First-principles data

PdNiGe (P4/nmm), neutral Ni-on-Ge antisite (NiGe), 24-site supercell, all Δμ = 0 relative to the elemental phases
functional: PET-OMat-S (machine-learned potential)
formation energy: 2.05 eV

NiCuSb$_2$ (P$\bar{3}$m1), Al-on-Ni substitution (AlNi), doped with 16.7% aluminum
functional: r2SCAN
lattice constant a: 4.114 Å
lattice constant c: 5.125 Å
mean distance from the doped site to its 8 nearest neighbours: 2.725 Å
change in volume per atom: 2.817 %

Cs$_2$AgTiF$_6$ (Fm$\bar{3}$m)
functional: PBE
largest spin moment on one atom: 0.889 μB

HfV$_3$O$_8$ (Pmmm)
functional: PBE+U
computed band gap: 0.60 eV